First-principles data

[r2SCAN+rVV10] Na3Li3HgBr8 (R-3m): Li–Br nearest-neighbor distance = 2.76 Å, Hg–Br nearest-neighbor distance = 2.82 Å, Na–Br nearest-neighbor distance = 2.91 Å
[DFT-r2SCAN] Cd2PdLa (Cmcm): Pd–Cd nearest-neighbor distance = 2.85 Å, La–Pd nearest-neighbor distance = 2.87 Å